Calculated properties

Within HSE06, PtRu [P4/mmm, tetragonal] (lattice fixed to that of FePt) is found to have a calculated electronic band gap of 0.0 eV.
Within PBEsol, ZnCsP [P6_3/mmc, hexagonal] is found to have a formation energy of -0.4 eV atom⁻¹.
Ir3Rb2CsS6 [Cm, monoclinic] (+2% biaxial strain parallel to (001)) was studied in HSE06, where its calculated minimum direct band gap equals 2.479 eV, its energy relative to the unstrained structure equals 10.25 meV atom⁻¹ and its mean in-plane stress σ∥ (positive = tensile) equals 3.734 GPa.
YNa2SbTe4 [P2/m, monoclinic] was studied in PBEsol (remark: doubtful), where its electron effective mass equals 0.18 mₑ.
Within PBEsol, CaAg2La [Fm-3m] (remark: without LO-TO splitting) is found to have a maximum zone-center phonon frequency (no LO-TO splitting) of 168 cm^-1.
Within PET-OMAD-S (machine-learned potential), InIrZrMg [F-43m, cubic] is found to have a bulk modulus of 135 GPa.
Pb3ZnSTe3 [R3m] was studied in PBEsol, where its formation energy equals -0.3 eV atom⁻¹.
CuSrLiF6 [P312, trigonal] was studied in SevenNet-0 (machine-learned potential), where its lowest ω_opt(Γ) (< 0 if imaginary) equals 83.30 cm^-1.